| formula | functional | reaction energy ΔE for the diffusion step [eV] | migration energy [eV] |
|---|---|---|---|
| silicon atom jump along the Si⁰–C–O pathway, where carbon replaces Si³⁺, in model A of the Si(110)–SiO2 interface (entry 8, with Si–Si length 2.34 Å and Si–O–Si bond angle 134°) | PET-MAD (a learned potential) | -2.13 | 0.416 |